First-principles data

clean NiAl(110) surface, surface Al atom (bonded to 6 Ni and 4 Al, and to Cl of the adsorbate; 0.1 Å above the adsorbate-free surface's top heavy atom; one of 3 alike) beside reacted GeCl4 (split into Cl3Ge (on Al and Ni) and Cl (on Al and Ni)), adsorption density 1.08 nm⁻²
functional: RPBE ΔSCF on r²SCAN+rVV10 geometries
remark: its lab check passed, but had no case like this; other products may be lower
ΔEB(Al 2p3/2) relative to the substrate line: 0.39 eV

amorphous Al2O3 with 7.2 OH per nm², surface Al atom (bonded to 4 O, and to F of the adsorbate; 1.5 Å below the adsorbate-free surface's top heavy atom) beside reacted ClF3 (split into ClFO (with O from the slab, with no bond to the surface) and 2 × F (on Al)), coverage 0.90 per nm²
functional: HSE06 ΔSCF on r²SCAN+rVV10 geometries
remark: its lab check passed, but had no case like this; one small patch, and a learned potential made the glass; the surface is metastable, as it has a lower form; other products may be lower
ΔEB(Al 2p3/2) relative to the substrate line: 0.71 eV

clean AlN(10-10) surface, surface Al atom (bonded to 3 N, and to O of the adsorbate; level with the adsorbate-free surface's top heavy atom) beside intact adsorbed CO2, adsorption density 1.08 nm⁻²
functional: r²SCAN ΔSCF on r²SCAN+rVV10 geometries
remark: its lab check passed, but had no case like this
ΔEB(Al 2p3/2) relative to the substrate line: 1.61 eV
ΔBE_initial(Al 2p3/2) vs. substrate peak: 1.37 eV
final-state contribution to the Al 2p3/2 core-level shift relative to the substrate peak: 0.24 eV

clean RuAl(110) surface, surface Al atom (bonded to 6 Ru and 4 Al, and to Cl and W of the adsorbate; level with the adsorbate-free surface's top heavy atom) beside reacted WOCl4 (split into Cl3OW (on Al and Ru) and Cl (on Al and Ru)), adsorption density 1.00 nm⁻²
functional: r²SCAN ΔSCF on r²SCAN+rVV10 geometries
remark: its lab check passed, but had no case like this; other products may be lower
ΔEB(Al 2p3/2) relative to the substrate line: 0.78 eV
ΔBE_initial(Al 2p3/2) vs. substrate peak: 0.86 eV
final-state contribution to the Al 2p3/2 core-level shift relative to the substrate peak: -0.08 eV